DFT results

We ran r2SCAN+D3(BJ) on a neutral Se vacancy (site 1 of 2) in Bi3SbSe2Te4 (Cm) (30-atom cell, from the pure elements) and found that its E_form is 1.8 eV.

We ran PW91 on a neutral H interstitial (H_i) in GeSi2 (C2/m) (36-atom supercell, Ge-rich conditions) (remark: doubtful: it includes the strain energy of another functional's geometry) and found that its E_form is 1.4 eV.

We ran PET-OMat-S (machine-learned potential) on a neutral Ge vacancy in a sheet of GeC (32-atom cell, C-rich) and found that its E_form is 9.4 eV.

We ran SevenNet-0 (machine-learned potential) on a neutral O interstitial (O_i) in AgCuGa2Se4 (I-4) (32-atom cell, μi = μi(pure element)) and found that its E_form is -0.3 eV.

We ran GGA-PBEsol on a neutral Sb-on-Mg antisite (10-fold site) in Mg4AlSb (R-3m) (24-atom cell, from the pure elements) (remark: doubtful) and found that its E_form is 0.2 eV.

We ran GGA-PBEsol on a neutral missing Y atom (VY) (next to 12 Al and 4 Y) in LaY3Al8 (P-4m2) (24-atom cell, μi = μi(pure element)) (remark: doubtful: it includes the strain energy of another functional's geometry) and found that its E_form is 2.5 eV.

When neutral antisite Hf on the Zr sublattice (HfZr) in HZO (Pmmn) (48-atom cell, μi = μi(pure element)) is calculated with MACE-MPA-0 (machine-learned potential), the E_form is -0.6 eV.

When a neutral Al vacancy (site 2 of 3) in InAl5Sb6 (C222) (24-atom cell, from the pure elements) is calculated with MACE-MPA-0+D3(BJ) (machine-learned potential), the E_form is 1.5 eV.